DFT results

* Ba2SrHf3O9 in Cmmm, on the lattice of Ba2SrTi3O9: HSEsol calculated smallest direct gap 5.339 eV
* Ge5Si in Imm2, (001) biaxial strain, ε = -0.75%: HSE06@PBE calculated smallest direct gap 1.266 eV